DFT results

orthorhombic InGa$_{3}$Al$_{2}$P$_{6}$ (indium gallium aluminum phosphide) (C222); PBEsol+D3(BJ); calculated min. direct gap: 1.612 eV
tetragonal AgClSSr (P4/nmm), -2.4% uniaxial strain along [001]; HSE06; calculated min. direct gap: 2.096 eV
tetragonal lithium orthoniobate (I4/mmm); HSE06; calculated min. direct gap: 2.714 eV
Sr2Ag2PAs (P-6m2), at 2 GPa; r2SCAN0; calculated min. direct gap: 1.705 eV
trigonal NaLi$_{2}$YP$_{2}$ (sodium lithium yttrium phosphide) (P-3m1); r²SCAN; calculated min. direct gap: 1.733 eV
In2Ga2STe3 (P3m1), +1.5% biaxial strain in the (0001) plane; LDA (remark: doubtful: the gap is so narrow that the bands may be crossed or inverted); calculated min. direct gap: 0.180 eV
rhombohedral RbAlIn$_{2}$I$_{6}$ (rubidium aluminum indium iodide) (R3); HISS+SOC; calculated min. direct gap: 2.793 eV
Pt3TeS2Se3 (Cm), -1% uniaxial strain along [010]; r2SCAN+rVV10 (remark: doubtful: the gap is so narrow that the bands may be crossed or inverted); calculated min. direct gap: 0.541 eV
monoclinic BiNa$_{2}$SbSe$_{4}$ (P2/m); GW (G₀W₀@HSE06); calculated min. direct gap: 1.882 eV
rhombohedral Ba$_{2}$CuFO$_{2}$ (R-3m); HSE06; calculated min. direct gap: 3.989 eV; modulus of rigidity (Hill average): 14.02 GPa; Hill-averaged Young's modulus: 38.33 GPa; elastic modulus C$_{11}$: 77.68 GPa; elastic modulus C$_{12}$: 49.93 GPa; elastic modulus C$_{13}$: 34.51 GPa
ZnY2O4 (Cmcm); r²SCAN; calculated min. direct gap: 3.448 eV
orthorhombic InGaO$_{3}$ (indium gallium oxide) (Cmc2$_{1}$); HSE06+D3(BJ); calculated min. direct gap: 3.488 eV [observed: InGaO3 (β-Ga2O3 type, C2/m): band gap 3.3 eV (approximate)]
YBi3O4Se2 (Amm2), +1% biaxial strain in the (001) plane; HSE12s; calculated min. direct gap: 2.557 eV
GaAl2As3 (C2221); mTASK; calculated min. direct gap: 2.691 eV
monoclinic Al$_{3}$AsInP$_{3}$ (Pm), on the lattice of GaAl3P3As; DD-RSH-CAM; calculated min. direct gap: 2.418 eV
orthorhombic tungsten trioxide (Pbcm), +0.75% uniaxial strain along [100]; HISS+SOC; calculated min. direct gap: 3.187 eV [observed: unstrained WO3 (P21/c): smallest direct gap 3.5 eV (direct optical gap, photoelectrochemical)]
rhombohedral Li$_{2}$TiCl$_{6}$ (lithium titanium chloride) (R-3), on the lattice of Li2HfCl6; HSE06+D3; calculated min. direct gap: 3.634 eV
AuS (C2/m), -0.75% biaxial strain in the (100) plane; HSE06+D3; calculated min. direct gap: 2.264 eV; strain-induced change in total energy: 0.728 meV/atom; half-trace of the in-plane stress tensor (compression negative): -0.659 GPa
orthorhombic Be$_{2}$Cd$_{2}$SeTe$_{3}$ (Fmm2); evGW0@r2SCAN; calculated min. direct gap: 2.485 eV
trigonal MoS$_{2}$Te$_{2}$Ti (P3m1); HISS; calculated min. direct gap: 1.378 eV
cubic Br$_{3}$ClRb$_{4}$ (Pm-3m), -2.4% uniaxial strain along [110]; GGA-PBEsol; calculated min. direct gap: 4.332 eV
hexagonal NaSrP (sodium strontium phosphide) (P-62m); HSE06@PBE; calculated min. direct gap: 2.143 eV
4H-silicon carbide, +0.5% biaxial strain in the (10-10) plane; rSCAN; calculated min. direct gap: 3.773 eV [observed: unstrained SiC (3C, F-43m): smallest direct gap 6.0 eV (298 K)]
rhombohedral Al$_{2}$As$_{3}$In$_{5}$P$_{4}$ (R3m), +2.4% biaxial strain in the (0001) plane, other dimensions held; HSE06; calculated min. direct gap: 1.070 eV; strain-induced change in total energy: 14.44 meV/atom; half-trace of the in-plane stress tensor (compression negative): 3.622 GPa